Calculated properties

Calculations on the gas-phase reaction SiHMe(OEt)2 → SiHMe(OEt) + OEt with a collision-limit estimate on r²SCAN-D4//PBE0-D3(BJ) (remark: not checked against measurements) yield a log10 of an upper bound on the high-pressure rate constant in s⁻¹ at 200 °C of -30.5, a log10 of an upper bound on the high-pressure rate constant in s⁻¹ at 300 °C of -21.6 and a log10 of an upper bound on the high-pressure rate constant in s⁻¹ at 400 °C of -15.3.
With r²SCAN with HSE06 band edges, we obtain for the Ir_{Ga} defect in wurtzite gallium(III) nitride (growth conditions chosen to minimise the dopant's formation energy, chemical potentials of -0.98 eV (Ir) and -0.27 eV (Ga) referenced to the elements) (remark: not checked against measurements) an E_f(q = +2, E_F = E_VBM) of 3.02 eV, an E_f(q = +1, E_F = E_VBM) of 4.46 eV, an E_f(q = 0, E_F = E_VBM) of 6.49 eV, an E_f(q = -1, E_F = E_VBM) of 9.13 eV, an E_f(q = -2, E_F = E_VBM) of 12.79 eV and a ΔH_f (E_F = E_VBM + E_g/2) of 6.07 eV.
With PBEsol, we obtain for the Rh_{Ni} defect in B2 nickel monoaluminide (Pm-3m) (remark: not checked against measurements) a hydrostatic strain-induced shift in formation energy at ΔV/V = -1.5% of 60 meV, a hydrostatic strain-induced shift in formation energy at ΔV/V = +1.5% of -55 meV, a ΔE_f at -2% biaxial strain in the (001) plane of 68 meV, a ΔE_f at +2% biaxial strain in the (001) plane of -39 meV, a change in defect formation energy at -1% strain under uniaxial stress along [100] of 10 meV and a change in defect formation energy at +1% strain under uniaxial stress along [100] of -6 meV.
Calculations on the N dopant at the O site of amorphous Ga-Zn-O with cation ratio Ga:Zn = 5:1 (Ga–O bond distances of 1.86, 1.89 and 1.98 Å at this oxygen site before the defect is introduced) with HSE06 (remark: a learned potential made the glass; not checked against measurements, and a related check on crystals missed; one site in one model; may include the glass's own relaxation) yield a (1-/1+) CTL above the VBM of 1.56 eV.
Calculations on gaseous RhI4⁻ (singlet, anion of: rhodium tetraiodide) with ωB97X-D3(BJ) (remark: a ground state's spin is unsure) yield a ZPVE of 0.077 eV, an ω_min (harmonic) of 47 1/cm and a highest harmonic frequency of 263 1/cm.
Calculations on the reaction O-H* + MoF6 → O-MoF5* + HF on amorphous Si₂N₂O slab bearing NH₂ (1.7 nm⁻²), OH (3.4 nm⁻²) and NH (3.4 nm⁻²) (surface cell area 1.18 nm²) with rev-vdW-DF2//r²SCAN+rVV10 (remark: r2SCAN+rVV10 missed its lab check on barriers; includes a surface proton's move; its edge-sharing tetrahedra may be unusually reactive; one patch of a glass that a learned potential made; the slab has a lower form) yield a transition-state energy relative to the adsorbed state of 0.75 eV.
Calculations on the reaction pyrrole → NC4H4* + H* (by N-H scission, opening one of the surface's Si-O bonds) on methylated amorphous SiO₂ as a model for SiOCH, with 2.8 Si–CH₃ nm⁻² and 1.4 OH nm⁻² (10 Pa gas pressure, 1.45 nm² cell) with transition-state theory on r²SCAN+rVV10 (remark: this method missed its lab check on sticking probabilities; one patch of a glass that a learned potential made; the product can fall back, so it assumes a further step that takes 1 s; the slab may have a lower form; with estimated vibrations) yield a log10 of the net rate per site in s⁻¹ at 150 °C, ignoring competing reactions of -26.1, a log10 of the net rate per site in s⁻¹ at 250 °C, ignoring competing reactions of -23.7, a log10 of the net rate per site in s⁻¹ at 350 °C, ignoring competing reactions of -22.0 and a log10 of the net rate per site in s⁻¹ at 450 °C, ignoring competing reactions of -20.8.
Calculations on rock salt-type ZnO:Cd (41.7% of cations) (unstressed, disorder represented by a single Zn₂₈Cd₂₀O₄₈ quasirandom cell) with r2SCAN (remark: not checked against measurements) yield an a-axis length of 4.478 angstrom.
With ωB97M-V/SMD//B3LYP-D4, we obtain for the reaction of H₃PO₄ with InCl₂(H₂O)–NH₂ (model compound for InN) that cleaves the In–N linkage in aqueous solution (3 extra explicit H2O, [etchant] = 1 M, incoming ligand coordinates to the metal first) (remark: this method missed its lab check; includes the metal's uptake of water; the metal may hold too few waters) a ΔE_elec of the reactant complex vs. separated reactants of -118.4 kJ mol⁻¹, an electronic energy ΔE of the first TS (formation of the indium-oxygen bond) with the isolated reactants as zero of -90.2 kJ mol⁻¹, an electronic energy, with respect to the isolated reactants, of the intermediate with the bond unbroken and a new group other than H2O bound to the metal centre of -133.3 kJ mol⁻¹, a ΔE(TS2, In–N cleavage) relative to separated reactants of -61.9 kJ mol⁻¹ and a product complex (PC) electronic energy relative to infinitely separated reactants of -121.7 kJ mol⁻¹.
With PBEsol, we obtain for rutile TiO2 with 1 Hf for Ti in 8 formula units ((101) film clamped to the lattice of RuO2, space group P-1, the ideal rutile cell's axes) (remark: the same calculation in r2SCAN+rVV10 missed its lab check; for one orientation of the dopants; r2SCAN+rVV10 missed a lab check of how strain shifts anatase's soft mode; undoped rutile TiO2 comes out much too soft) a soft phonon frequency for polarization along a of 41 1/cm, a soft-mode frequency along the b axis of 41 1/cm, a frequency of the c-polarised soft phonon of 41 1/cm, a relative weight of the soft mode in the phonon part of the permittivity (E ∥ a) of 0.55, a fraction of the b-axis ionic permittivity due to the soft mode of 0.39 and a relative contribution of the soft mode to the lattice dielectric constant along c of 0.45.
Calculations on H at an interstitial site in amorphous In-Ga-Zn oxide (In:Ga:Zn = 3:1:1 at. ratio) (-1 charge state, H–In bond length 1.73 Å, shortest H···O distance 2.46 Å) with r2SCAN (remark: a learned potential made the glass; this method's wavenumbers just missed their lab check) yield a largest harmonic wavenumber of the hydrogen vibrations of 1791 1/cm and a net charge on H by Bader partitioning of -0.38 e.
With r²SCAN on r²SCAN+rVV10 geometries, we obtain for a free-standing (211) slab of antipolar orthorhombic (Pbca) HfO₂ with 5 cation layers (indexed with a = 10.0 Å, b = 5.2 Å, c = 5.0 Å, coverage of 4 H₂O per 89 Å² on each surface) (remark: not checked against measurements; sensitive to the arrangement of H) a size of the vacuum-level shift from one face to the other of 0.21 eV.
With CCSD(T)//ωB97X-D3(BJ), we obtain for the gas-phase dissociation FSO3H → OSFO2 + H (parent molecule: fluorosulfonic acid) (remark: not checked against measurements) a BDE(0 K) of 4.73 eV.
Calculations on the reaction 3 Mo(PF3)6(g) + 1/3 Si3H8(g) → Mo3Si(s) + 18 PF3(g) + 4/3 H2(g) with r²SCAN+rVV10//rev-vdW-DF2 (remark: this method missed its lab check, putting depositions too far uphill) yield a reaction energy without zero-point or thermal corrections of 11.50 eV, a ΔG_rxn (200 °C, each gas at 1 bar) of -2.16 eV, a ΔG_rxn (300 °C, each gas at 1 bar) of -4.72 eV and a ΔG_rxn (400 °C, each gas at 1 bar) of -7.24 eV.
With PBEsol on r²SCAN+rVV10 geometries, we obtain for an unsupported (101) nanosheet comprising 6 cationic layers of t-HfO₂ (P42/nmc) (indexed to lattice parameters 3.6, 3.6 and 5.2 Å, clean slab, each 45 Å² surface cell containing 1 O vacancy and 1 Ca on outermost-layer Hf sites) (remark: not checked against measurements; includes the doped film's leaving its phase) a solution energy (taking up rock-salt CaO and giving off monoclinic HfO2) of -2.277 eV per Ca and a vacuum-level step change ΔΔE_vac (doped minus undoped, dopant side minus opposite side) of 1.42 eV.
Calculations on fluorine interstitial (F_i) in amorphous In-Ga oxide with In:Ga = 1:5 (q = -1, Ga–F–Ga bridging fluoride, bond lengths 1.86 and 2.16 Å) with r2SCAN (remark: a learned potential made the glass) yield a highest harmonic LVM wavenumber of the defect in a rigid host of 485 1/cm and a net Bader charge of that fluorine atom of -0.80 e.
Calculations on the cleavage of the Hf–O bond by aqueous OH⁻ in the Hf(OH)₃-OHf(OH)₃ cluster model of HfO₂ (1 further explicit water, etchant at 1 mol/L, hydrolysis) with PBE0-D3(BJ)/SMD//B3LYP-D4 (remark: this method missed its lab check; includes the metal's uptake of water; the metal may hold too few waters; with so few waters the separated reactants lie too high, so the etchant seems too reactive; forms with a further bridge, which can be much lower, were left out) yield a free energy of the pre-reaction complex with respect to the isolated reactants at 25 °C of -87.9 kJ mol⁻¹, a ΔG(separated reactants → TS) at 25 °C for Hf–O rupture of -39.5 kJ mol⁻¹ and a product-complex free energy at 25 °C, referenced to the free reactants of -44.0 kJ mol⁻¹.
With harmonic transition-state theory on RPBE//rev-vdW-DF2, we obtain for SiH₂OH* → SiH₂* + OH* on the Si-terminated (10-11) surface of hexagonal MoSi₂ a log10(k_rev/s⁻¹) at 300 °C, per site at unit coverages of 11.0.
Calculations on bond scission in adsorbed AlH₂(N(CH₃)₂) yielding the adsorbates AlH₂ and N(CH₃)₂ on the W(110) facet with rev-vdW-DF2 (remark: this method puts whole depositions too far uphill) yield a reaction energy with each species adsorbed separately of 0.01 eV.
With transition-state theory on optB88-vdW//r²SCAN+rVV10, we obtain for the reaction MoCl5 → MoCl4* + Cl* at a full inhibitor layer of hexanethiol (bound by HexSH + OH* → C6H13S* + H2O; 4.5 per nm²), less one molecule per cell, on amorphous Al₂O₃ with 7.2 OH/nm² (10 Pa gas pressure, 1.11 nm² cell) (remark: not checked against measurements; one patch of a glass that a learned potential made; the slab has a lower form; the top may be a constrained point on the way into the layer; with estimated vibrations) a log10 of the rate constant from the adsorbed state in s⁻¹ at 400 °C of 3.5.
Calculations on the gas-phase reaction CH2CHCHCCH2 → CH2CCHCCH + H2 with rev-vdW-DF2//PBE0-D3(BJ) (remark: the same calculation in ωB97M-V missed its lab check on main-group barriers) yield a ΔH‡ at 298 K for one step of 312.1 kJ mol⁻¹.
Calculations on the Pt_{Hf} defect in HZO (Pc) (total magnetic moment 1 μB for q = +1 and 0 μB for q = 0) with r2SCAN (remark: such energies were too low in their lab check) yield a vertical emission energy for radiative capture of an electron by the defect in charge state +1 of 3.15 eV.
With r²SCAN molecular dynamics, we obtain for the recoil ejection of Br from the surface of Si(100)-(2×1), with one H on each dimer atom, then modified (H replaced by Br: 1.7 per nm²) (kick along the outward normal to the Br atom, which has 1 Br-Si bond to the surface and is outermost, 1.18 nm² cell at 0 K, one trajectory after a recoil of 4.947 eV) a kinetic energy of the bromine atom's motion normal to the surface at 16.19 fs into the trajectory of 4.13 eV, a kinetic energy of the bromine atom's motion normal to the surface at 33.79 fs into the trajectory of 3.00 eV, a kinetic energy of the bromine atom's motion normal to the surface at 53.59 fs into the trajectory of 2.02 eV, a kinetic energy of the bromine atom's motion normal to the surface at 77.79 fs into the trajectory of 1.23 eV and a kinetic energy of the bromine atom's motion normal to the surface at 110.79 fs into the trajectory of 0.79 eV.
With r²SCAN+rVV10//rev-vdW-DF2, we obtain for the reaction HCl* → Cl* + H* on Al-terminated θ-CuAl2(001) precovered with 9.6 Cl per nm² (supercell area of 1.46 nm²) (remark: the same calculation in rev-vdW-DF2 missed its lab check on clean surfaces' barriers; the layer has a lower arrangement that the search missed; the surface itself rearranges; may include a further rebuilding of the surface; the clean surface's value is doubtful) a ΔE_a,app (covered − clean), with gas-phase reference states of 0.33 eV.
With HSE06 on r²SCAN geometries, we obtain for an O atom (bonded to 2 In, 1 Ga and 1 Zn; 3.60 Å from the defect) at an O vacancy (charge 0; the missing O was bonded to 2 In, 1 Ga and 1 Zn; nearest metals Ga at 1.5 Å, Zn at 1.8 Å, In at 2.0 Å, In at 2.5 Å and Zn at 3.3 Å) in amorphous phase of InGaZnO₄ (3 K/ps quench) (remark: such values missed their lab check; a learned potential made the glass) a nuclear quadrupole coupling constant C_Q of ¹⁷O of 3.22 MHz.
With RPBE//rev-vdW-DF2, we obtain for the surface reaction HCO_ads → CH_ads + O_ads on Mo(110) with 10.7 × 10¹⁴ cm⁻² of preadsorbed O (supercell area of 1.12 nm²) (remark: the layer has a lower arrangement that the search missed; the barrier may be far too high, as the path may not begin at the reactant's lowest pose) an activation energy from the adsorbed reactant of 1.48 eV, a transition-state energy relative to the separately adsorbed products of 2.77 eV and a ΔE_a,app (covered − clean), with gas-phase reference states of 1.67 eV.
With LAK on r²SCAN geometries, we obtain for an In atom (bonded to 6 O; 3.66 Å from the defect) at an O vacancy holding one H (charge -1; as H on metal; the missing O was bonded to 3 In and 1 Zn; nearest metals Zn at 1.6 Å, In at 2.1 Å, In at 2.2 Å, In at 3.6 Å and In at 3.7 Å) in a-In–Ga–Zn–O with cation ratio In:Ga:Zn = 4:1:1 (remark: such values missed their lab check, which had only other elements; a learned potential made the glass; it may ionize in a larger cell; metals trap two of the electrons, and in HSE06 such forms are almost never as stable as charge +1; includes a lasting rearrangement of the glass; the sign means little, as η is near 1) a ¹¹⁵In NMR quadrupolar coupling parameter C_Q of -139 MHz.
Calculations on RuCl* → Ru* + Cl* on O-precovered Ru(0001) (11.8 O/nm²) (supercell area of 1.02 nm²) with optB88-vdW//rev-vdW-DF2 (remark: the same calculation in rev-vdW-DF2 missed its lab check on clean surfaces' barriers; the layer rearranges into a higher form than its reference, and a lower one may exist; no saddle, and the path may rise further; the top lies below the separated reactants or products) yield a maximum energy along the proposed reaction path, relative to the adsorbed reactant of 0.57 eV and a maximum energy along the proposed path relative to the separately adsorbed products of -0.04 eV.
With r²SCAN+rVV10, we obtain for the etch step *Rh + *Br → RhBr(g) (the Rh is an adatom, and takes Br from the terrace) on Rh(111) with 1.0 Br per nm² on its terrace (0.99 nm² cell) (remark: not checked against measurements; r2SCAN+rVV10's magnetism here may be an artefact; the open-shell product is less sure) a max_(i<j) (E_j − E_i) along the reaction path, including desorption of 4.40 eV.
With optB88-vdW//rev-vdW-DF2, we obtain for the reaction Al(CH3CH(CH2)CH3)3Cl* + Ti(N(CH3)2)2Cl* → Ti(CH3CH(CH2)CH3)(N(CH3)2)2Cl* + Al(CH3CH(CH2)CH3)2Cl* on Al-terminated Al3Ti(110) (remark: the same calculation in rev-vdW-DF2 missed its lab check; only an estimate, as no saddle converged) an E_a relative to separately adsorbed reactants of 1.48 eV.
With transition-state theory on CCSD(T)//PBE0-D3(BJ), we obtain for the gas-phase reaction Hf(NHEt)(NMe2)3 → Hf(NH2)(NMe2)3 + C2H4 (remark: not checked against measurements) a log10 of the high-pressure-limit rate constant in s⁻¹ at 200 °C of -17.6, a log10 of the high-pressure-limit rate constant in s⁻¹ at 300 °C of -12.2 and a log10 of the high-pressure-limit rate constant in s⁻¹ at 400 °C of -8.4.
With r²SCAN+rVV10, we obtain for W(CO)₆/β-Si₃N₄(0001) with 6.0 OH and 6.0 NH per nm² (molecular adsorption, coverage 0.67 nm⁻²) (remark: not checked against measurements; the surface is metastable, as it has a lower form) an adsorption energy, defined as E(adsorbate/surface) − E(surface) − E(free adsorbate) of -0.66 eV.